Simulation summary

| crystal | symmetry | method | real relative permittivity (n² − k²) at 633 nm | imaginary part of the relative permittivity at 633 nm |
|---|---|---|---|---|
| GdSn3 | Pm-3m | r2SCAN | -16 | 24 |
| ScIr3B3 | P63/m | r2SCAN | 6.8 | 16 |
| Ba1 Pd2 Zn1 | R-3m | r2SCAN | -1.2 | 8.7 |
| SrYSi3 | Cmcm | r2SCAN | -1.6 | 9.6 |
| ScHfMn4 | F-43m | r2SCAN | -2.1 | 22 |
| Co1 La2 Mg1 Sn1 | P4/mmm | r2SCAN | 0.37 | 14 |
| Co1 Ge1 Mn2 | P4/mmm | r2SCAN | 0.45 | 16 |
| Ta1 V1 | Cmcm | r2SCAN | 7.3 | 40 |
| C1 Ni2 Rh4 Sc2 | I4/mmm | r2SCAN | 3.4 | 28 |
| Ni3VTe4 | P-43m | r2SCAN | 0.04 | 15 |
| As2 Pd7 Sn1 | I4/mmm | r2SCAN | -7.3 | 16 |
| Sc2Ru5B2Sb | P4/mbm | r2SCAN | 8.3 | 13 |
| Nb2 Ta1 Ti6 | Ibam | r2SCAN | 0.70 | 33 |
| BaYB12 | Fm-3m | r2SCAN | 4.8 | 1.1 |
| Co1 Cu1 Rh1 Ta1 | Pmmm | r2SCAN | 12 | 41 |
| B2 Yb1 | P6/mmm | r2SCAN | -2.3 | 8.3 |
| Mg2Pd3Pt | Cmmm | r2SCAN | -6.3 | 20 |
| Ga3 Nb1 Pd12 | P4/mmm | r2SCAN | -4.4 | 38 |
| Y4Mg3Ni | P4/mmm | r2SCAN | -2.9 | 13 |
| Ti4Mo2C3P3 | C2/c | r2SCAN | 3.5 | 22 |
| Cu3 Rh4 | I4/mmm | r2SCAN | -19 | 29 |
| Ag3 La2 Sc1 | P4/mmm | r2SCAN | -4.2 | 11 |
| F1 Ir1 O2 | Cc | r2SCAN | -2.9 | 2.7 |
| Ir2 Sc1 Ti1 | P4/mmm | r2SCAN | 2.0 | 18 |
| Au3 Ir1 Nb12 | Pmmm | r2SCAN | -7.3 | 34 |
| Au1 Fe1 N1 Ni2 | P4/mmm | r2SCAN | 0.63 | 17 |
| Ni2 P4 Sr1 | Fddd | r2SCAN | 6.5 | 12 |
| Si1 Ta3 | Pnma | r2SCAN | 5.7 | 24 |
| In2 Ir1 Mg8 | Immm | r2SCAN | -5.0 | 30 |
| Au6 Pt6 Sr1 | Immm | r2SCAN | -7.2 | 17 |
| Ca1 Pd1 Si3 Sr1 | Fmmm | r2SCAN | 2.7 | 12 |
| Fe3 N1 | C2221 | r2SCAN | 1.5 | 25 |